Calculated properties

At the HSE06 on r2SCAN geometries level, an extra Co atom in amorphous silicon oxycarbide with 9% C and no H (charge 0, mean over cells) (remark: not checked against measurements; the glass is a bond-switching model; an electronic state is unsure) shows a diffusion barrier for 10 Å of travel starting at the global-minimum site of 2.41 eV.

According to rev-vdW-DF2, CH₃(ads) on (CH₃)₃CN-precovered Mo(321) with a (CH₃)₃CN areal density of 3.0 × 10^14 cm⁻² (slab cell with a surface area of 1.67 nm²) (remark: this method missed its lab check on clean surfaces; the layer has a lower arrangement that the search missed; the search may have missed a lower arrangement of the layer; the clean surface was searched harder than the layer; the clean surface's cell may differ in width) has a change in adsorption energy relative to the clean surface (positive = weaker binding) of 0.12 eV.

According to PBE0-D3(BJ) on r2SCAN+rVV10 geometries, the reaction La-O + CH3OH → La-OCH3 + H-O of one molecule with one La-O bond in amorphous La2O3 (at one 2.41 Å bond picked as typical, with the attacked La bonded to 6 O, and the leaving O to 4 La at angles of 95°, 98° and 110° to the bond) (remark: a learned potential made the glass; the molecule falls apart with no barrier; the attacked bond doesn't fully break; the search may have missed a lower form) has a computed Γ-point band gap of the product supercell of 5.67 eV.

According to LAK on r2SCAN geometries, c-BN:Se (F-43m) with Se_N on 3.12% of N sites, 2.7×10²¹ cm⁻³ (periodically repeated neutral dopants, lattice constants fixed at the undoped r2SCAN values, no SOC) (remark: not checked against measurements) has an εF − εc for the undoped host with a jellium background at matched electron concentration of 0.725 eV.

According to DFT-r2SCAN, an additional C atom in a-W₂N (mean over sampled cells, zero-point vibrations neglected) (remark: not checked against measurements; the glass itself settled at a site, which makes this unsure; a most stable site has a host atom moved to another place, and a lower one may have been missed; a learned potential made the glass) has an Es at the most stable site per atom (diamond reference) of -0.96 eV.

According to DD-PBE0 on HSE06 geometries, the point defect Lu_Hf in polar orthorhombic HfO₂ in Pca2₁, No. 29 (charge 0, spin 1/2, about C1 symmetry, nucleus: Lu with 7 O at 2.13 to 2.43 Å, part of the defect, 4.66 Å from the atom with the most spin) (remark: a lower, rearranged state exists; the defect's images may have set the spin's place; the electron may be partly the host's own) has a site spin magnetisation (Voronoi-cell integration) of 0.006 electrons.

At the harmonic transition-state theory on RPBE//rev-vdW-DF2 level, the reaction of Al(CH₃CH(CH₂)CH₃)3Cl* with RuCl₃* to give Al(CH₃CH(CH₂)CH₃)2Cl* and Ru(CH₃CH(CH₂)CH₃)Cl₃* on the Al/Ru-terminated (110) surface of RuAl shows a lg(kf/s⁻¹) at 200 °C, site-normalised, unit coverages of 5.5, a lg(kf/s⁻¹) at 300 °C, site-normalised, unit coverages of 6.7, a lg(kf/s⁻¹) at 400 °C, site-normalised, unit coverages of 7.5 and a log10 kb (s⁻¹ per site, unit coverages) at 300 °C of -5.5.

At the BEEF-vdW on rescaled rev-vdW-DF2 geometries level, one Ir_Ti substitutional defect at 0.2 Å depth under the TiN(100) surface (remark: the same calculation in rev-vdW-DF2 missed its lab check on pure metals) shows a formation energy of substitutional Ir on the Ti site (referenced to the elemental solids) of 5.25 eV and a solute segregation energy (zero at the corresponding site 4.2 Å deep, negative where this site is more stable) of -1.44 eV.

At the r2SCAN+rVV10 on rev-vdW-DF2 geometries level, an ordered monolayer of the alkyne C8H6 (R-C≡CH → RCC* + ½ H2, R = phenyl) on unmodified aluminum (111) (4.84 molecules/nm², 2 per cell) (remark: not checked against measurements) shows a φ (uncoated substrate) of 4.16 eV.

At the rev-vdW-DF2//r2SCAN+rVV10 level, Ti(OiPr)4 adsorbed on hydroxylated rutile SnO2(110), with 4.7 terminal OH and 4.7 bridging OH per nm² (adsorbed as the whole molecule, 0.58 per square nanometre) (remark: not checked against measurements; depends on the slab's thickness; at best metastable, as a reacted form is lower in r2SCAN+rVV10) shows an energy of adsorption, negative when adsorption is favorable of -1.25 eV.

At the rev-vdW-DF2 on r2SCAN+rVV10 geometries level, the reaction Si-Si + H2 → Si-H + H-Si of one molecule with one Si-Si bond in amorphous SiO_x (x = 1.5) in a supercell of composition Si₄₄O₆₆ (at one 2.41 Å bond picked as typical, with the attacked Si bonded to 4 Si, and the leaving Si to 2 O and 2 Si at angles of 102°, 110° and 118° to the bond) (remark: not checked against measurements; the glass is a bond-switching model) shows an energy of the unreacted molecule adjacent to the bond vs. the isolated molecule and guest-free glass of -0.16 eV.

According to DFT-HSE06, Mg_B-Mg_B in h-BN in P6₃/mmc, No. 194 (at the measured lattice, charge -1, spin 1/2, about C1 symmetry, nucleus: N with 1 B at 1.38 Å and 2 Mg at 1.92 to 2.00 Å, with the most spin) (remark: this charge is never the stable one) has a ¹⁴N isotropic hyperfine coupling constant of 30.7 MHz, an axial part b of the ¹⁴N hyperfine interaction (A∥ = a_iso + 2b) of 38.8 MHz, a quadrupolar coupling constant CQ for nitrogen-14 of 4.39 MHz, an asymmetry parameter of the electric-field-gradient (EFG) tensor of 0.35, a site spin magnetisation (Voronoi-cell integration) of 0.792 electrons and a s contribution to the site's PAW-sphere spin magnetisation of 0.021 electrons.

According to PBEsol on rescaled r2SCAN geometries, Ar trapped at a vacancy of Al in TiAl in P4/mmm, No. 123 (Ar coordinated by 4 Ti and 4 Al) (remark: not checked against measurements; run without spin, though r2SCAN would give the crystal moments) has an interstitial Ar–vacancy binding energy without zero-point correction (positive = attractive) of 4.32 eV and an energy released when the vacancy captures an interstitial Ar atom (positive if exothermic, with r²SCAN zero-point correction) of 4.34 eV.

According to DFT-PBEsol, the band of the symmetric C-H stretch of CH3 bonded to Si (2 modes per cell) at the reacting site before the step O-H* + O-SiMe2(NMe2)* → (O)2SiMe2* + HNMe2 (earlier: SiMe2(NMe2)2 binds at O-H and loses NMe2 as HNMe2) on hydroxylated α-Al₂O₃(0001) surface with 15.3 bridging OH groups per nm² (1.4 nm² per periodic cell) has an average length of the stretching bonds of 1.104 Å.

According to r2SCAN with HSE06 band edges, Ce on Zr's site in ZrSiO4 in I41/amd (in the growth that favours it most, with chemical potentials relative to the elements of -8.97 eV for Ce and -9.29 eV for Zr) (remark: not checked against measurements) has an E_f(q = 0, EF = E_VBM) of 0.61 eV, an E_f(q = -1, EF = E_VBM) of 4.69 eV and a defect formation enthalpy with the Fermi energy at midgap of 0.61 eV.

At the DFT-PBEsol level, polar orthorhombic (Pca21) Hf0.5Zr0.5O2 with Sn on 6.25% of the cation sites ((111) film at +2% biaxial strain, one quasi-random Hf15Zr15Sn2O64 cell, uniform polarization reversal with oxygen crossing the cation planes, through Pbcm) (remark: not checked against measurements) shows an energy barrier for polarization reversal of 171.6 meV per formula unit, a total energy change on polarization reversal with the dopant configuration frozen of 4.0 meV per formula unit and a spontaneous polarization Ps (half the switched charge along c) of 73.4 μC/cm2.

According to RPBE on r2SCAN geometries, vacancy-assisted gold migration in MoC in P6̄m2, No. 187 (substitutional on the C site, paired with a C vacancy, chemical potentials limited by the elemental phases or spontaneous vacancy formation, competing compounds neglected) (remark: the same calculation in r2SCAN missed its lab check; an upper bound; diffusion in real samples may be far faster) has an activation energy of diffusion with equilibrium vacancies, Mo-rich of 3.56 eV and an activation energy of diffusion with equilibrium vacancies, C-rich of 3.93 eV.

At the CCSD(T)//ωB97X-D3(BJ) level, the gas-phase ion-pair formation e⁻ + InH(NMe2) → InH⁻ + NMe2⁺ (rearranged) + e⁻ (remark: not checked against measurements) shows a thermodynamic threshold energy at 0 K of 6.54 eV.

At the r2SCAN + T-matrix and Boltzmann transport level, the point defect As_O in bixbyite In₂O₃ in Ia3̄, No. 206 (q = +3, As relaxed off-site to a vacancy–interstitial-like geometry, no electron–phonon scattering, defect density 1e20 cm⁻³) (remark: this method missed its lab check on dopants that give free carriers; the defect's scattering is probably a little low) shows a κ_lat(200 K) of 10.4 W/(m·K), a κ_lat(400 K) of 6.18 W/(m·K) and a κ_lat(600 K) of 4.64 W/(m·K).

According to PBEsol on rescaled r2SCAN geometries, a free-standing 0.48 nm diameter [10-10] nanowire of Cu₂Al₃ in P3̄m1, No. 164 (9 atoms/cell, cell formula Al₅Cu₄) (remark: partly reconstructed from the ideal cut) has an electronic density of states at the Fermi energy, N(EF) of 0.286 states/(eV atom).

According to transition-state theory on r2SCAN+rVV10, one NO molecule in non-crystalline TiSi₂O₆ (at one cell's bottleneck, in a ring of 7 Si and 7 O atoms, centred 1.76 Å from the nearest atom of the undisturbed glass, closest contact N to O 2.48 Å) (remark: not checked against measurements; a learned potential made the glass; the search can miss sites where the gas takes an electron or reacts; may hold only below about 10^5 Pa; uncertain by an order of magnitude or more; a real film may be far more permeable) has a common logarithm of that cell's permeation coefficient in mol/(m s Pa) for a dilute gas at 25 °C of -26.6.

At the r2SCAN ΔSCF on r2SCAN+rVV10 geometries level, a surface Y atom (bonded to 5 O, and to S of the adsorbate; 0.9 Å below the adsorbate-free surface's top heavy atom; one of 3 alike) beside reacted EtSH (split into C2H5S (on Y) and H (on O)) on Y₂O₃(111) (bixbyite, clean surface) (coverage = 0.52/nm2) (remark: its lab check passed, but had no case like this; other products may be lower; less sure for a transition metal in a compound) shows an EB(Y 3d5/2) − EB(substrate Y 3d5/2) of 0.15 eV, an Y 3d5/2 BE shift from the substrate line (initial-state part only) of 0.13 eV and an Y 3d5/2 XPS shift due to final-state effects, measured from the substrate's own peak of 0.02 eV.

At the DFT-PBEsol level, the band of the Ge-Si stretch of Si bonded to three C and Ge (mixed with the skeletal bend at Si bonded to three C and Ge; one mode per cell) at the reacting site after the step Ge-H* + SiMe3(NMe2) → Ge-SiMe3* + HNMe2 on Ge(111), with one H on each top Ge atom (1.2 nm² cell) (remark: the product may have lower forms) shows an average length of the stretching bonds of 2.428 Å.

According to DD-r2SCAN, the point defect C_O in HfZrO₄ in Pc, No. 7 (O site, CN = 1 Hf + 2 Zr, ⟨d⟩ = 2.11 Å, M = 1 μB (q = +1) and 0 μB (q = 0), metastable geometry for q = +1) (remark: one charge is never the lowest (negative U); such values missed their lab check) has a PL band width W(0 K) for electron capture by the +1 state of 0.51 eV.

At the transition-state theory on RPBE level, a single In adatom at a close-packed step of fcc Co(100) (remark: the same calculation in r2SCAN+rVV10 missed its lab check on barriers; the prefactor is assumed, and may be tenfold off) shows a Γex per path for step descent at 25 °C of 0.0022 s⁻¹, a Γex per path for step descent at 100 °C of 2.2 s⁻¹, a Γex per path for step descent at 250 °C of 5800 s⁻¹ and a Γex per path for step descent at 400 °C of 460000 s⁻¹.

At the r2SCAN + harmonic transition-state theory level, B migration by the interstitial mechanism in Ni2Al3 in P-3m1 (at rest B takes a site of Ni and pushes that atom out, in the fastest direction, within the (001) plane, under 1 bar each of B2H6 and H2, as if the solution stayed dilute and no compound formed) (remark: not checked against measurements; the lowest interstitial has a host atom off its site, which may take a high barrier to reach; in the undisturbed crystal it would dissolve less, bind to vacancies more strongly and perhaps move faster; reaching this path from the most stable site may cost more) shows a log₁₀[Φ/(atoms m⁻¹ s⁻¹)] at 100 °C of -5.8 and a log₁₀[Φ/(atoms m⁻¹ s⁻¹)] at 400 °C of 9.3.

At the DFT-r2SCAN level, a Zn atom (bonded to 4 O; 2.64 Å from the defect) at interstitial H (charge +1; as a hydroxyl; nearest metals Zn at 2.5 Å, Zn at 2.6 Å, Zn at 2.6 Å, Zn at 2.7 Å and Zn at 2.7 Å) in Ga-Zn-O in the amorphous phase (Ga:Zn at. ratio 1:5) (remark: not checked against measurements; a learned potential made the glass; includes a lasting rearrangement of the glass; without the cell's charged background, about 0.2 eV higher per unit of positive charge; with the core hole its sign may differ) shows an initial-state ΔBE(Zn 1s) vs. the Zn mean in the defect-free film of -0.39 eV and an initial-state zinc 1s core-electron binding energy minus that of the same atom without the defect of -0.06 eV.

According to DFT-HSE06, the point defect W_Zn in inverse spinel Zn₂SnO₄ in P4₁22, No. 91 (Wyckoff 4a site, 6-fold coordinated by O, mean neighbour distance 2.13 Å) (remark: this charge state isn't settled) has a d_min(W–O), q = +4 of 1.82 Å, a displacement of W from the lattice site in charge state +4 of 0.09 Å, a d_min(W–O), q = +3 of 1.92 Å, a displacement of W from the lattice site in charge state +3 of 0.01 Å, a d_min(W–O), q = +2 of 1.99 Å and a displacement of W from the lattice site in charge state +2 of 0.05 Å.

At the DFT-HSE06 level, C on O's site next to interstitial Li in α-quartz SiO2 in P3221 (net spin 2 μB at charge +1 and 1 μB at charge 0, in a metastable form at charge 0) (remark: the pair isn't bound at some charges; such values missed their lab check) shows an E_rel (q = +1, from the q = 0 geometry) of 1.32 eV, a mean number of phonons emitted (Huang–Rhys factor) on relaxing in charge state +1 from the charge 0 geometry of 23, an effective phonon energy ħΩ in charge state +1, along the +1/0 configuration coordinate of 48 meV, an E_rel (q = 0, from the q = +1 geometry) of 1.37 eV, a mean number of phonons emitted (Huang–Rhys factor) on relaxing in charge state 0 from the charge +1 geometry of 23 and an effective phonon energy ħΩ in charge state 0, along the +1/0 configuration coordinate of 51 meV.

At the DFT-HSE06 level, In_Ga-V_Ga in wurtzite GaN in P6₃mc, No. 186 (charge -1, spin 1, about Cs symmetry, nucleus: In with 4 N at 2.04 to 2.19 Å, part of the defect, 4.57 Å from the atom with the most spin) shows a NQCC of ¹¹⁵In of -242 MHz, an asymmetry parameter of the electric-field-gradient (EFG) tensor of 0.81, a site spin magnetisation (Voronoi-cell integration) of 0.001 electrons, a s contribution to the site's PAW-sphere spin magnetisation of -0.001 electrons and a d-projected spin magnetization within the atom's PAW sphere of 0.002 electrons.

At the HSE06 ΔSCF on r2SCAN+rVV10 geometries level, a C atom (bonded to 3 H and C) of intact adsorbed EtCOOH on ZrO₂(1̄11) (monoclinic, clean surface) (coverage = 0.75/nm2) (remark: its lab check passed, but had no case like this; at best metastable, as a reacted form is lower; a bond of the surface opens) shows a C 1s BE (vs. E_vac of the adsorbate-free surface, one-point calibration to experiment) of 289.75 eV.

At the transition-state theory with Eckart tunneling on ωB97M-V//ωB97X-D3(BJ) level, the gas-phase reaction Hf(N(CH3)2)3Cp + SiH(NH2)3 → HfH(N(CH3)2)3 + Si(NH2)3(cyclo[CHCHCHCHCH]) (second reactant: a molecular model of a hydride on nitride; surface modeled: silicon nitride) (remark: not checked against measurements; another of the model's groups binds in the highest saddle, which may lie too low) shows a log10 rate constant (cm3 molecule-1 s-1, 100 °C, high-P limit) of -35.4, a log10 rate constant (cm3 molecule-1 s-1, 200 °C, high-P limit) of -31.6, a log10 rate constant (cm3 molecule-1 s-1, 300 °C, high-P limit) of -29.0 and a log10 rate constant (cm3 molecule-1 s-1, 400 °C, high-P limit) of -27.2.